Q: What does a collision-limit estimate on PBE0-D3(BJ) with Lindemann falloff give for the gas-phase reaction AlH2(dmap) → AlH2(CH3NCH2CH(CH3)O) + CH3 (dmap: 1-dimethylamino-2-propoxide) (remark: not checked against measurements)?
A: The log₁₀ k$_{ub}$ (s⁻¹), upper bound at T = 300 °C and p(N$_2$) = 100 Pa is -8.4.

Task: estimate the a collision-limit estimate on r2SCAN-D4//PBE0-D3(BJ) with Lindemann falloff result for the gas-phase reaction AlH2(EtCp) → AlH2(cyclo[C(CH2)CHCHCHCH]) + CH3 (remark: not checked against measurements).
Answer: log₁₀ k$_{ub}$ (s⁻¹), upper bound at T = 300 °C and p(N$_2$) = 100 Pa -7.0

Q: What does transition-state theory on ωB97M(2)//PBE0-D3(BJ) with Lindemann falloff give for the gas-phase reaction Sc(N(CH3)2)3 → Sc(CH3NCH2)(N(CH3)2) + HN(CH3)2 (remark: the same calculation in ωB97M-V missed its lab check on main-group rates; the saddle lies below the separated products)?
A: The log₁₀ k$_{ub}$ (s⁻¹), upper bound at T = 300 °C and p(N$_2$) = 100 Pa is -3.5.

Q: What does a collision-limit estimate on ωB97M(2)//PBE0-D3(BJ) with Lindemann falloff give for the gas-phase reaction MeCpH → cyclo[C(CH2)CH2CHCHCH] + H (MeCpH: 1-methylcyclopentadiene) (remark: not checked against measurements)?
A: The log₁₀ k$_{ub}$ (s⁻¹), upper bound at T = 300 °C and p(N$_2$) = 100 Pa is -15.0.

Task: estimate the a collision-limit estimate on PBE0-D3(BJ) with Lindemann falloff result for the gas-phase reaction CH3OH → CH3 + OH (remark: not checked against measurements).
Answer: log₁₀ k$_{ub}$ (s⁻¹), upper bound at T = 300 °C and p(N$_2$) = 100 Pa -19.4

Q: What does a collision-limit estimate on ωB97M(2)//PBE0-D3(BJ) with Lindemann falloff give for the gas-phase reaction MoCp(CO)2(NO) → MoCp(CO)2 + NO (remark: not checked against measurements; a ground state's spin is unsure)?
A: The log₁₀ k$_{ub}$ (s⁻¹), upper bound at T = 300 °C and p(N$_2$) = 100 Pa is -13.7.

Task: estimate the a collision-limit estimate on PBE0-D3(BJ) with Lindemann falloff result for the gas-phase reaction CH3CCN(CH3)CH3 → CH3CCNCH3 + CH3 (remark: not checked against measurements).
Answer: log₁₀ k$_{ub}$ (s⁻¹), upper bound at T = 300 °C and p(N$_2$) = 100 Pa -4.4

Task: estimate the a collision-limit estimate on PBE0-D3(BJ) with Lindemann falloff result for the gas-phase reaction CH3CHNH → CH2CHNH + H (remark: not checked against measurements).
Answer: log₁₀ k$_{ub}$ (s⁻¹), upper bound at T = 300 °C and p(N$_2$) = 100 Pa -17.0

Task: estimate the a collision-limit estimate on ωB97M-V//PBE0-D3(BJ) with Lindemann falloff result for the gas-phase reaction Ir(CH2CHCHCH2)Cp → Ir(CH2CHCHCH2) + Cp (remark: not checked against measurements).
Answer: log₁₀ k$_{ub}$ (s⁻¹), upper bound at T = 300 °C and p(N$_2$) = 100 Pa -27.3

Task: estimate the a collision-limit estimate on CCSD(T)//PBE0-D3(BJ) with Lindemann falloff result for the gas-phase reaction PH3 → PH2 + H (remark: not checked against measurements).
Answer: log₁₀ k$_{ub}$ (s⁻¹), upper bound at T = 300 °C and p(N$_2$) = 100 Pa -19.9

Q: What does a collision-limit estimate on ωB97M(2)//PBE0-D3(BJ) with Lindemann falloff give for the gas-phase reaction CH3NNH → CH3NN + H (remark: not checked against measurements)?
A: The log₁₀ k$_{ub}$ (s⁻¹), upper bound at T = 300 °C and p(N$_2$) = 100 Pa is -9.7.

Q: What does a collision-limit estimate on ωB97M(2)//PBE0-D3(BJ) with Lindemann falloff give for the gas-phase reaction SiH2(CH3)2 → SiH2CH3 + CH3 (remark: not checked against measurements)?
A: The log₁₀ k$_{ub}$ (s⁻¹), upper bound at T = 300 °C and p(N$_2$) = 100 Pa is -16.2.

Q: What does a collision-limit estimate on PBE0-D3(BJ) with Lindemann falloff give for the gas-phase reaction Ti(N(CH3)2)4 → Ti(N(CH3)2)3 + N(CH3)2 (remark: not checked against measurements)?
A: The log₁₀ k$_{ub}$ (s⁻¹), upper bound at T = 300 °C and p(N$_2$) = 100 Pa is -9.0.

Q: What does a collision-limit estimate on r2SCAN-D4//PBE0-D3(BJ) with Lindemann falloff give for the gas-phase reaction CH3CH2CHCH2 → CH3CHCHCH2 + H (remark: not checked against measurements)?
A: The log₁₀ k$_{ub}$ (s⁻¹), upper bound at T = 300 °C and p(N$_2$) = 100 Pa is -12.2.

Q: What does a collision-limit estimate on ωB97M-V//PBE0-D3(BJ) with Lindemann falloff give for the gas-phase reaction WCl3 → WCl2 + Cl (remark: not checked against measurements; a ground state's spin is unsure)?
A: The log₁₀ k$_{ub}$ (s⁻¹), upper bound at T = 300 °C and p(N$_2$) = 100 Pa is -25.2.

Q: What does a collision-limit estimate on ωB97M-V//PBE0-D3(BJ) with Lindemann falloff give for the gas-phase reaction Al(CH3)I2 → Al(CH3)I + I (remark: not checked against measurements)?
A: The log₁₀ k$_{ub}$ (s⁻¹), upper bound at T = 300 °C and p(N$_2$) = 100 Pa is -13.7.